We ran DFT-r2SCAN on AgPbBiF6 (P-31c) and found that its E(VB) − E(VB−1) is 0.00 eV.

We ran r²SCAN+U on Li5CoCl8 (Cmmm) and found that its E(VB) − E(VB−1) is 0.00 eV.